compound & space group & case & method & remark & result \\
\hline
(110)-oriented ScZr₄Ru₅ surface & P4/mmm, No. 123 & d_slab = 9.1 Å & DFT (PBEsol) & - & mean density of states in a window of roughly ±0.2 eV centred on E_F 0.881 states/eV per atom \\
(001)-oriented UPt surface & Cmcm, No. 63 & d_slab = 7.9 Å & DFT-LDA & - & mean density of states in a window of roughly ±0.2 eV centred on E_F 2.643 states/eV per atom; spin polarisation of the electronic states near the Fermi level 44.07 %; highest spin magnetic moment among all atomic sites 1.496 Bohr magnetons \\
Mn3Ge & P63/mmc & (10-11) surface, 12.0 Å film & r2SCAN meta-GGA & - & mean density of states in a window of roughly ±0.2 eV centred on E_F 0.714 states/eV per atom; spin polarisation of the electronic states near the Fermi level -32.72 %; highest spin magnetic moment among all atomic sites 4.101 Bohr magnetons \\
Ti₅Te & Cmmm, No. 65 & - & HSE06 hybrid DFT & - & mean density of states in a window of roughly ±0.2 eV centred on E_F 0.713 states/eV per atom \\
ScAgAs₂ & - & (101)-cut slab, approximately 11 Å thick, indexed in the ordered unit cell, with Li on the outermost Ag sites & DFT (PBEsol) & - & mean density of states in a window of roughly ±0.2 eV centred on E_F 0.420 states/eV per atom \\
IrAgGe2 & Pmn21 & (100) surface, 3.7 Å film & r2SCAN meta-GGA & - & mean density of states in a window of roughly ±0.2 eV centred on E_F 0.601 states/eV per atom \\
ZrRhPdAl & I-4m2 & (100) surface, 8.3 Å film & SCAN+rVV10 & - & mean density of states in a window of roughly ±0.2 eV centred on E_F 0.584 states/eV per atom \\
(0001)-oriented TaZn₃ surface & P6₃/mmc, No. 194 & d_slab = 11.1 Å & r2SCAN meta-GGA & - & mean density of states in a window of roughly ±0.2 eV centred on E_F 0.502 states/eV per atom \\
Ba₂PtGa & R3m, No. 160 & - & r2SCAN+D3(BJ)-ATM & - & mean density of states in a window of roughly ±0.2 eV centred on E_F 1.043 states/eV per atom \\
(100)-oriented HfPtPdCu surface & I4̄m2, No. 119 & d_slab = 4.0 Å & DFT (PBEsol) & - & mean density of states in a window of roughly ±0.2 eV centred on E_F 0.802 states/eV per atom \\
Ca2MgAg3 & P-3m1 & (10-10) surface, 13.0 Å film & HSE06 hybrid DFT & doubtful & mean density of states in a window of roughly ±0.2 eV centred on E_F 0.503 states/eV per atom \\
LaCuAuGe₂ & I4̄m2, No. 119 & - & r2SCAN meta-GGA & - & mean density of states in a window of roughly ±0.2 eV centred on E_F 0.260 states/eV per atom \\
RhPd & P3m1 & - & HSE06 hybrid DFT & - & mean density of states in a window of roughly ±0.2 eV centred on E_F 1.076 states/eV per atom; mean Fermi velocity ⟨v_F⟩ 3.786 10⁵ m/s \\
(010)-oriented CaMgNi₂In₄ surface & Amm2, No. 38 & d_slab = 4.2 Å & DFT (PBEsol) & - & mean density of states in a window of roughly ±0.2 eV centred on E_F 0.590 states/eV per atom \\
(100)-oriented ZrNiGe surface & Pnma, No. 62 & d_slab = 9.8 Å & GAM & - & mean density of states in a window of roughly ±0.2 eV centred on E_F 0.695 states/eV per atom \\
CoCr₂Se₄ & C2/m, No. 12 & - & HSE06 hybrid DFT & - & mean density of states in a window of roughly ±0.2 eV centred on E_F 0.205 states/eV per atom; spin polarisation of the electronic states near the Fermi level 87.76 %; highest spin magnetic moment among all atomic sites 3.136 Bohr magnetons \\
(112̄0)-oriented Zr₂GaC surface & R3m, No. 160 & d_slab = 4.9 Å & DFT (PBEsol) & - & mean density of states in a window of roughly ±0.2 eV centred on E_F 0.769 states/eV per atom \\
Sc4TiIr5 & P4/mmm & (101) surface, 12.2 Å film & HSE06 hybrid DFT & - & mean density of states in a window of roughly ±0.2 eV centred on E_F 0.398 states/eV per atom \\
LaZnGa₃ & P2₁/m, No. 11 & - & DFT (PBEsol) & - & mean density of states in a window of roughly ±0.2 eV centred on E_F 0.332 states/eV per atom; G_VRH 45.52 GPa; polycrystalline Young's modulus (Hill) 113.5 GPa; polycrystalline Poisson's ratio ν (Hill average) 0.247; speed of sound (longitudinal, polycrystalline) 4.356 km/s; polycrystalline transverse sound velocity 2.525 km/s \\
CoMoP₂ & P6₃/mmc, No. 194 & - & r2SCAN meta-GGA & doubtful & mean density of states in a window of roughly ±0.2 eV centred on E_F 0.453 states/eV per atom \\
Ni2AuCuSn4 & P-3m1 & - & DFT (PBEsol) & - & mean density of states in a window of roughly ±0.2 eV centred on E_F 0.425 states/eV per atom; G_VRH 44.62 GPa; polycrystalline Young's modulus (Hill) 118.2 GPa; elastic constant C11 156.5 GPa; elastic constant C12 95.21 GPa; elastic constant C13 81.45 GPa \\
Hf5C4N & I4/m & (001) surface, 9.2 Å film & DFT (PBEsol) & - & mean density of states in a window of roughly ±0.2 eV centred on E_F 0.156 states/eV per atom \\
(101̄0)-oriented Ni₃In surface & P6₃/mmc, No. 194 & d_slab = 13.7 Å & r2SCAN meta-GGA & - & mean density of states in a window of roughly ±0.2 eV centred on E_F 0.859 states/eV per atom; spin polarisation of the electronic states near the Fermi level -42.57 %; highest spin magnetic moment among all atomic sites 0.611 Bohr magnetons \\
(110)-oriented BaYIn₂ surface & P4/mmm, No. 123 & d_slab = 13.8 Å & GAM & - & mean density of states in a window of roughly ±0.2 eV centred on E_F 0.840 states/eV per atom \\